SevenNet-l3i5 (machine-learned potential) gives lithium hexafluoroplumbate (Li2PbF6) in P-31m a Voigt–Reuss–Hill shear modulus of 27.75 GPa, an isotropic Young's modulus in the Voigt–Reuss–Hill (VRH) scheme of 69.97 GPa, a C11 of 78.74 GPa, a C12 of 28.03 GPa, a C13 of 34.05 GPa and a C33 of 90.97 GPa.

DFT-r2SCAN predicts that Sn3Si2C3 in Fmm2 has a crystal density of 5.273 g/cm³, an average nearest-neighbor distance of 2.037 angstrom, an a-axis lattice constant of 6.312 angstrom, a cell length b of 7.370 angstrom and a mean distance between the tin site and the 4 closest atoms of 2.594 angstrom.

DFT-PBEsol gives KAgSnF6 in P312 (remark: without LO-TO splitting) a highest Γ-point phonon frequency of 534 cm-1.

DFT-r2SCAN predicts that K3LuBrCl5 in P1 has a crystal density of 2.806 g/cm³, an average nearest-neighbor distance of 2.758 angstrom, an a-axis lattice constant of 7.411 angstrom, a cell length b of 7.587 angstrom, a lattice parameter c of 7.798 angstrom and an average K-site bond length (first coordination sphere) of 3.250 angstrom.

DFT-HSE06 predicts that Cs2AsNO6 in Pmm2 (remark: doubtful: it includes the strain energy of another functional's geometry) has a mixing energy relative to CsNO3 and CsAsO3 in the Pmmn structure of 22.66 meV atom⁻¹.

DFT-PBEsol predicts that Hf2Ta2CN2 in Imm2 (remark: without LO-TO splitting) has a highest Γ-point phonon frequency of 639 cm-1.

HSE12s predicts that Y3BiO in Pm-3m has a computed Eg of 0.0 eV.

PET-OMat-S (machine-learned potential) gives CaRu2SiP in I4mm a C44 of 68.42 GPa, a Poisson's ratio from the Hill-averaged bulk and shear moduli of 0.236, a longitudinal sound velocity vl (polycrystalline) of 6.013 km s⁻¹, a polycrystalline transverse sound velocity of 3.536 km s⁻¹ and a ΘD (elastic) of 457.8 K.

DFT-r2SCAN predicts that In3P2As in Imm2 has a computed minimum vertical band gap of 0.677 eV.

DFT-PBEsol predicts that Ga4CN2O in I-42m (remark: without LO-TO splitting) has a highest Γ-point phonon frequency of 765 cm-1.

DFT-HSE06 predicts that chromium disilicide (CrSi2) in I4/mmm has a heat of formation of -0.1 eV/atom. Measurements on CrSi2 (P6222) find a formation enthalpy of -80 kJ/mol (298 K).

vdW-DF-cx predicts that WMoPt2 in I4/mmm has a N(E) within ~0.2 eV of EF of 0.776 states/eV per atom and a mean Fermi velocity ⟨vF⟩ of 3.930 10⁵ m/s.

optB88-vdW predicts that YAsO2F2 in P-4m2 has a heat of formation of -2.8 eV/atom.

rev-vdW-DF2 gives NaZrAsO5 in C2/c (remark: doubtful: it includes the strain energy of another functional's geometry) a heat of formation of -2.4 eV/atom.

SevenNet-l3i5 (machine-learned potential) predicts that Zr2Hf3Ir in R-3m has a C44 of 25.30 GPa, a Poisson's ratio from the Hill-averaged bulk and shear moduli of 0.393, a longitudinal sound velocity vl (polycrystalline) of 3.739 km s⁻¹, a polycrystalline transverse sound velocity of 1.569 km s⁻¹ and a ΘD (elastic) of 190.0 K.

PET-OMat-S (machine-learned potential) predicts that LaAgZn2 in R-3m (remark: doubtful: it relaxed to a cell whose proportions differ from the given one's by over 8%) has a C44 of 19.01 GPa, a Poisson's ratio from the Hill-averaged bulk and shear moduli of 0.386, a longitudinal sound velocity vl (polycrystalline) of 3.138 km s⁻¹, a polycrystalline transverse sound velocity of 1.354 km s⁻¹ and a ΘD (elastic) of 162.6 K.

DFT-HSE06 gives AlVO4 in F-43m an electron effective mass m* of 3.02 m_e.

MACE-MPA-0+D3(BJ) (machine-learned potential) predicts that Ga2Si4O11 in P-1 has a heat of formation of -2.7 eV/atom.

DFT-HSE06 predicts that lanthanum copper oxytelluride (LaCuOTe) in P4/nmm has a lowest Γ-point phonon frequency excluding acoustic modes (imaginary reported as negative) of 46.65 cm-1.

HSE03 gives AgYTe2 in R3m a computed minimum vertical band gap of 1.417 eV and a mh* (harmonic average over directions) of 0.388 m_e.

DFT-HSE06 predicts that lithium strontium orthosilicate (Li2SrSiO4) in I-42m has a heat of formation of -2.8 eV/atom.

DFT-HSE06 predicts that yttrium niobate (YNbO4) in P2/c has an average distance d_avg from Y to the 6 nearest atoms of 2.328 angstrom.

DD-RSH-CAM gives LaYSe3 in Pnma a computed minimum vertical band gap of 3.227 eV.

DD-r2SCANH predicts that K2CaH3F in Immm (-1% biaxial strain in the (001) plane) has a computed Eg of 6.4 eV.